First-principles data

crystal	system	functional	remark	E_ad (negative values indicate attraction to the surface) [eV]
Ti(OtBu)4 adsorbed on α-cristobalite SiO2(101) with 4.9 single silanols per nm²	non-dissociative adsorption, θ = 0.61 nm⁻²	ωB97M-V//r2SCAN+rVV10	the same calculation in r2SCAN+rVV10 missed its lab check	-1.36